At the PBE level, Sn4Cu3Au (P-6m2, No. 187) shows a calculated energy band gap of 0.00 eV.